Simulation summary

Task: estimate the DFT-PBE result for α-germanium(II) selenide in Pnma.
Answer: crystal density 5.11 g/cm^3, decomposition energy (negative if stable) -26 meV atom⁻¹ and cohesive energy per atom 3.40 eV atom⁻¹
In experiments on GeSe (Pnma), the density is 5.529 g/cm³ (orthorhombic) and the cohesive energy is 642 kJ/mol (heats of formation).

Task: estimate the DFT-PBE result for Ba2NBr in R-3m.
Answer: crystal density 5.14 g/cm^3, decomposition energy (negative if stable) -84 meV atom⁻¹ and cohesive energy per atom 3.82 eV atom⁻¹

Task: estimate the DFT-PBE result for tetragonal BeLi₃MnN₄ in I-4.
Answer: crystal density 2.71 g/cm^3 and cohesive energy per atom 4.17 eV atom⁻¹

Task: estimate the DFT (r2SCAN) result for rhombohedral Eu₂O₆TiZn in R3.
Answer: crystal density 7.07 g/cm^3 and cohesive energy per atom 5.65 eV atom⁻¹